When RaSrCl$_4$ (radium strontium chloride) [P4/mmm, tetragonal] is calculated with r²SCAN+rVV10, the m* of holes parallel to the (001) plane is 1.4 m_0 and the hole mass parallel to the c-axis is 4.1 m_0.
We ran DFT (r2SCAN) on Cu2GaAlSe4 [I-42m] and found that its m* of holes parallel to the (001) plane is 0.67 m_0 and its hole mass parallel to the c-axis is 0.86 m_0.
We ran r²SCAN+rVV10 on C$_{11}$H$_{13}$CuN$_5$O$_4$ [P$\bar{1}$, triclinic] and found that its hole mass 16° off the (010) normal is 34 m_0.
When CsDyGeBr$_6$ [P312, trigonal] is calculated with r²SCAN+rVV10, the m* of holes parallel to the (001) plane is 16 m_0 and the hole mass parallel to the c-axis is 43 m_0.
When Ge$_2$S$_3$ [Pnma, orthorhombic] is calculated with r²SCAN+rVV10, the hole effective mass along a is 0.41 m_0, the hole mass parallel to the c-axis is 1.0 m_0 and the hole effective mass along the b axis is 1.2 m_0.
We ran r²SCAN+rVV10 on C$_4$H$_4$O$_2$ [P$\bar{1}$, triclinic] and found that its hole mass along an axis tilted 6° from [111] is 1.6 m_0 and its hole mass along an axis tilted 22° from [1$\bar{1}$$\bar{1}$] is 7.7 m_0.
When CdRhPuO$_6$ (cadmium rhodium plutonium oxide) [P$\bar{3}$1c, trigonal] is calculated with DFT (r2SCAN), the m* of holes parallel to the (001) plane is 2.7 m_0 and the hole mass parallel to the c-axis is 3.6 m_0.
We ran r²SCAN+rVV10 on C$_6$H$_8$NNaO$_5$ [Ima2, orthorhombic] and found that its hole effective mass along a is 3.2 m_0, its hole effective mass along the b axis is 23 m_0 and its hole mass parallel to the c-axis is 43 m_0.
We ran DFT (r2SCAN) on HfZnPN [R-3m] and found that its m* of holes parallel to the (001) plane is 0.28 m_0 and its hole mass parallel to the c-axis is 1.1 m_0.
We ran DFT (r2SCAN) on FrY(BH$_4$)$_4$ [I4$_1$/a, tetragonal] and found that its m* of holes parallel to the (001) plane is 9.5 m_0 and its hole mass parallel to the c-axis is 11 m_0.
When CH3O3 [P21/c] is calculated with r²SCAN+rVV10, the hole mass along an axis tilted 24° from [101] is 1.5 m_0, the hole effective mass along the b axis is 14 m_0 and the hole mass along an axis tilted 12° from [10$\bar{1}$] is 42 m_0.
We ran r²SCAN+rVV10 on BSe [R3m] and found that its m* of holes parallel to the (001) plane is 1.8 m_0 and its hole mass parallel to the c-axis is 0.26 m_0.
When LaBiO2Br2 [P4mm] is calculated with r²SCAN+rVV10, the m* of holes parallel to the (001) plane is 1.4 m_0 and the hole mass parallel to the c-axis is 3.5 m_0.
We ran r²SCAN+U on BiFe(SeO$_3$)$_3$ [P2$_1$2$_1$2$_1$, orthorhombic] and found that its hole mass parallel to the c-axis is 7.9 m_0, its hole effective mass along a is 8.4 m_0 and its hole effective mass along the b axis is 9.6 m_0.
We ran DFT (r2SCAN) on BaIn$_2$(P$_2$O$_7$)$_2$ [C2/c, monoclinic] and found that its hole mass 15° off the a-axis is 4.3 m_0, its hole effective mass along the b axis is 5.4 m_0 and its m* of holes at 15° from the normal to (001) is 17 m_0.
When C$_6$H$_{10}$N$_4$O$_8$S$_2$Zn [P$\bar{1}$, triclinic] is calculated with r²SCAN+rVV10, the hole mass along an axis tilted 23° from [1$\bar{1}$$\bar{1}$] is 13 m_0, the hole mass 11° off the a-axis is 17 m_0 and the m* of holes at 12° from the normal to (001) is 36 m_0.